DFT results

transition-state theory on r2SCAN+rVV10 predicts that the reaction Hf(MeCp)2Me(OMe) → C14H19HfO* + H* (by C-H scission; Hf(MeCp)2Me(OMe) = methoxo(methyl)bis(methylcyclopentadienyl)hafnium) at a full inhibitor layer of pyridine (bound by pyridine → pyridine*; 2.5 per nm²), less one molecule per cell, on clean Ru(0001) surface (1.57 nm² cell, gas at 10 Pa) (remark: not checked against measurements; an unconfirmed saddle; assumes that the H is carried off; with estimated vibrations) has a log10 of the net rate per site in s⁻¹, ignoring competing reactions (150 °C) of 4.1, a log10 of the net rate per site in s⁻¹, ignoring competing reactions (250 °C) of 4.1 and a log10 of the net rate per site in s⁻¹, ignoring competing reactions (350 °C) of 4.0. r2SCAN+rVV10 on rev-vdW-DF2 geometries predicts that an ordered monolayer of the phosphonic acid C12H11O3P (R-PO(OH)2 → RPO3H* + H*, R = biphenyl-4-yl, H* on a surface anion) on bare (101)-oriented anatase TiO$_2$ substrate (remark: not checked against measurements; a small difference, which magnifies errors; at one density or more, not every molecule is bonded to the surface; at one density or more, protons moved, so the layer isn't quite the equation's product) has a reaction energy per added molecule (on going from 3.45 to 5.17 per nm², negative if favourable) of -0.4 eV. ωB97M-V/C-PCM//B3LYP-D4 predicts that the aqueous cleavage of the Si-O bond of Si(OSiH3)2F-OSiH3 (a cluster model of SiO2) by HF with acetic acid (3 further explicit waters, etchant at 1 mol/L, its parts already together, an alternative to the lowest path found, associative path) (remark: this method missed its lab check) has a Gibbs energy barrier at 25 °C (largest rise from the reactants or any minimum reached first) of 58.2 kJ/mol. HSE06 (partly with r2SCAN force constants) + T-matrix and Boltzmann transport gives Ta on In's site in ZnInGaO4 [R3m] (ordered model, charge +2, no free-carrier scattering, averaged over directions) (remark: the same calculation in r2SCAN missed its lab check on dopants that give free carriers; the defect's scattering is probably a little low; the real, disordered material conducts heat much less well) a threshold defect concentration (lowering the lattice thermal conductivity at 300 K by 10%) of 3.4e+19 cm⁻³ and a threshold defect concentration (lowering the lattice thermal conductivity at 300 K by 50%) of 8.7e+20 cm⁻³. r2SCAN on HSE06 geometries predicts that titanium replacing zirconium (TiZr) in monoclinic ZrO$_2$ (charge -2, spin 1, about C1 symmetry, nucleus: Zr with 7 O at 1.98 to 2.32 Å, 3.93 Å from the atom with the most spin) (remark: not checked against measurements) has a quadrupole coupling eQVzz/h of ⁹¹Zr of -33.0 MHz. PBE0-D3(BJ) predicts that gaseous SiCl3(OSiH3) has a dipole moment of 1.46 D, a HOMO energy of -9.32 eV, a computed HOMO-LUMO gap of 8.68 eV, a zero-point energy of 94.1 kJ/mol, a standard entropy at 298 K of 405 J/(mol K) and a harmonic wavenumber of the strongest infrared band of 1138 cm-1. r2SCAN ΔSCF predicts that F on C's site in 4H-SiC [P63mc] (4H polytype, charge -1, on the C site with 4 Si at 1.88 to 1.90 Å, atom: C with 4 Si at 1.85 to 1.89 Å, 2.6 Å from the defect) (remark: such values missed their lab check) has a core-level C 1s binding-energy shift (relative to the same site in the perfect crystal) of -0.54 eV, a core-level C 1s binding-energy shift (relative to the mean over C's sites in the perfect crystal) of -0.51 eV, an initial-state part of the C 1s shift (relative to the same site in the perfect crystal) of -0.47 eV and a final-state (screening) part of the C 1s shift (relative to the same site in the perfect crystal) of -0.07 eV. r2SCAN+rVV10 gives a shorted capacitor of polar (Pca21) Hf0.5Zr0.5O2 (001) between Mo(110) electrodes (8 cation planes thick, ordered alloy, bcc Mo strained to fit the film, abrupt single-domain model, polarization counted from cubic fluorite, with 1 O added for each outermost cation at its top interface, polarized toward the top interface) (remark: not checked against measurements) an out-of-plane electric field in the film (negative if it opposes the polarization) of -0.1 MV/cm. B2GP-PLYP-D3(BJ)//ωB97X-D3(BJ) predicts that electron-impact ion-pair formation from gas-phase SeH(SH) yielding SeH⁺ and SH⁻ (remark: not checked against measurements) has a thermochemical threshold energy at 0 K of 9.81 eV. LAK on r2SCAN geometries gives 3C-SiC:Ga (F-43m, [Ga] = 1.5×10²¹ cm⁻³, 3.12% of Si sites) (periodic array of neutral dopants, at the undoped r2SCAN lattice, no spin-orbit coupling) (remark: not checked against measurements) a Fermi level below the valence band edge (undoped host with as many holes in jellium) of 0.162 eV. scalar-relativistic PBE0 gives a free pair of neutral scandium and rhenium atoms (lowest electronic state found, head-on collision, by centre-of-mass energy) (remark: not checked against measurements) a distance of closest approach (at 300 eV) of 0.840 Å, a distance of closest approach (at 1000 eV) of 0.620 Å and a distance of closest approach (at 3000 eV) of 0.4424 Å. r2SCAN ΔSCF gives an O atom (bonded to 1 Ti at 1.93 Å and 2 Hf at 2.04 to 2.08 Å; 2.1 Å into the monoclinic HfO2(010) from the electrode's outer plane) in a stack of TiN(001)/m-HfO$_2$(010)/TiN(001) stack with 7.5 extra O atoms per nm² (remark: atoms' shifts narrowly missed their lab check; one small model of the interface; the oxide's binding energies are probably too high) a core-level O 1s binding energy (from the Fermi level, calibrated to one measured line) of 529.95 eV. PBEsol at r2SCAN's lattice gives the nitrogen-tellurium pair (NSi–TeSi) in diamond cubic Si (charge +1, C3v symmetry) a mean distance from N to 3 Si neighbours (for the defect's N, 64-site cell, one k-point) of 1.840 Å. PBEsol (partly with r2SCAN force constants) + T-matrix and Boltzmann transport gives interstitial Cl in C [Fd-3m] (charge -1, no free-carrier scattering, 1e20 defects/cm³) (remark: the same calculation in r2SCAN missed its lab check on dopants that give free carriers; from a small supercell, whose images affect the defect strongly) a reduction of the lattice thermal conductivity at 300 K of 74 % and an added thermal resistivity at 300 K of 1.2 m K/kW. r2SCAN+rVV10 predicts that Sc-doped m-Hf$_{0.5}$Zr$_{0.5}$O$_2$ (P21/c), 12.5 cat% Sc, with 3.12% compensating O vacancies (clamped to the polar phase's (001) plane at -2% biaxial strain, in its own lowest orientation, one quasi-random Hf14Zr14Sc4O62 cell) has a mean Bader charge of Sc of 2.10 e, a mean Bader charge of Hf of 2.71 e, a mean Bader charge of Zr of 2.67 e and a mean Bader charge of O of -1.35 e. ωB97X-D3(BJ) gives gaseous ZnMe(OCH2CF3)⁻ (doublet, anion of: methyl(2,2,2-trifluoroethoxo)zinc) a Hirshfeld charge on the Zn atom of 0.03 e, a Hirshfeld charge on the methyl ligand of -0.39 e, a Hirshfeld charge on the 2,2,2-trifluoroethoxo ligand of -0.64 e, a Hirshfeld spin population on the Zn atom of 0.73, a Hirshfeld spin population on the methyl ligand of 0.15 and a Hirshfeld spin population on the 2,2,2-trifluoroethoxo ligand of 0.12.